DFT results

the vapor-phase conversion of MoBr4 and BH3 into MoHBr3 and BH2Br by exchange of ligands was studied in collision-limit rate theory on ωB97M-V//ωB97X-D3(BJ) (remark: not checked against measurements; no saddle was found, and the real rate may be far lower), where its log10 of an upper bound on the reaction probability per collision (100 °C, high-pressure limit) equals -1.6, its log10 of an upper bound on the reaction probability per collision (200 °C, high-pressure limit) equals -0.9, its log10 of an upper bound on the reaction probability per collision (300 °C, high-pressure limit) equals -0.5 and its log10 of an upper bound on the reaction probability per collision (400 °C, high-pressure limit) equals -0.3. Within collision-limit rate theory on ωB97M-V//ωB97X-D3(BJ), the gas-phase ligand exchange TaBr5 + AlI3 → TaBr4I + AlBrI2 (remark: not checked against measurements; no saddle was found, and the real rate may be far lower) is found to have a log10 of an upper bound on the reaction probability per collision (100 °C, high-pressure limit) of -0.1, a log10 of an upper bound on the reaction probability per collision (200 °C, high-pressure limit) of -0.1, a log10 of an upper bound on the reaction probability per collision (300 °C, high-pressure limit) of -0.1 and a log10 of an upper bound on the reaction probability per collision (400 °C, high-pressure limit) of -0.1. Within collision-limit rate theory on ωB97M-V//ωB97X-D3(BJ), the gas-phase ligand exchange TaBr5 + Al(CH3)2Cl → TaBr4Cl + Al(CH3)2Br (remark: not checked against measurements; no saddle was found, and the real rate may be far lower) is found to have a log10 of an upper bound on the reaction probability per collision (100 °C, high-pressure limit) of -0.1, a log10 of an upper bound on the reaction probability per collision (200 °C, high-pressure limit) of -0.1, a log10 of an upper bound on the reaction probability per collision (300 °C, high-pressure limit) of -0.1 and a log10 of an upper bound on the reaction probability per collision (400 °C, high-pressure limit) of -0.1. Within collision-limit rate theory on ωB97M-V//ωB97X-D3(BJ), the gas-phase reaction Al(CH3CH(CH3)O)(CH3)2 + Si(OH)(OSiH3)3 → Al(CH3)2(OH) + Si(OSiH3)3(OCH(CH3)2) (second reactant: a molecular model of a lone silanol; surface modeled: silica) (remark: not checked against measurements; no saddle was found, and the real rate may be far lower) is found to have a log10 of an upper bound on the reaction probability per collision (100 °C, high-pressure limit) of -0.3, a log10 of an upper bound on the reaction probability per collision (200 °C, high-pressure limit) of -0.4, a log10 of an upper bound on the reaction probability per collision (300 °C, high-pressure limit) of -0.5 and a log10 of an upper bound on the reaction probability per collision (400 °C, high-pressure limit) of -0.6. the gas-phase reaction Al(CH3CH(CH3)O)(CH3)2 + Si(OCH3)(OSiH3)3 → Al(CH3O)(CH3)2 + Si(OSiH3)3(OCH(CH3)2) (second reactant: a molecular model of a methoxy group; surface modeled: silica) was studied in collision-limit rate theory on ωB97M-V//ωB97X-D3(BJ) (remark: not checked against measurements; no saddle was found, and the real rate may be far lower; the pair has a much lower bound form, so the molecule may stay on the site instead), where its log10 of an upper bound on the reaction probability per collision (100 °C, high-pressure limit) equals -0.8, its log10 of an upper bound on the reaction probability per collision (200 °C, high-pressure limit) equals -0.8, its log10 of an upper bound on the reaction probability per collision (300 °C, high-pressure limit) equals -0.8 and its log10 of an upper bound on the reaction probability per collision (400 °C, high-pressure limit) equals -0.8. Within collision-limit rate theory on ωB97M-V//ωB97X-D3(BJ), the gas-phase protolysis Co(tmeda)Cl2 + HCOOH → Co(tmeda)(HCOO)Cl + HCl (tmeda: tetramethylethylenediamine) (remark: this method missed its lab check on rates; no saddle was found, and the real rate may be far lower; a second search found a slower path, over a saddle) is found to have a log10 of an upper bound on the reaction probability per collision (100 °C, high-pressure limit) of -5.2, a log10 of an upper bound on the reaction probability per collision (200 °C, high-pressure limit) of -4.4, a log10 of an upper bound on the reaction probability per collision (300 °C, high-pressure limit) of -3.9 and a log10 of an upper bound on the reaction probability per collision (400 °C, high-pressure limit) of -3.5. Within collision-limit rate theory on ωB97M-V//ωB97X-D3(BJ), the vapor-phase conversion of Ga(CH3)3 and Al(CH3)2Cl into Ga(CH3)2Cl and Al(CH3)3 by exchange of ligands (remark: not checked against measurements; no saddle was found, and the real rate may be far lower) is found to have a log10 of an upper bound on the reaction probability per collision (100 °C, high-pressure limit) of -3.3, a log10 of an upper bound on the reaction probability per collision (200 °C, high-pressure limit) of -2.6, a log10 of an upper bound on the reaction probability per collision (300 °C, high-pressure limit) of -2.2 and a log10 of an upper bound on the reaction probability per collision (400 °C, high-pressure limit) of -1.9. the vapor-phase conversion of HfF4 and Zn(C2H5)2 into Hf(C2H5)F3 and Zn(C2H5)F by exchange of ligands was studied in collision-limit rate theory on ωB97M-V//ωB97X-D3(BJ) (remark: not checked against measurements; no saddle was found, and the real rate may be far lower), where its log10 of an upper bound on the reaction probability per collision (100 °C, high-pressure limit) equals -12.8, its log10 of an upper bound on the reaction probability per collision (200 °C, high-pressure limit) equals -9.9, its log10 of an upper bound on the reaction probability per collision (300 °C, high-pressure limit) equals -8.0 and its log10 of an upper bound on the reaction probability per collision (400 °C, high-pressure limit) equals -6.7.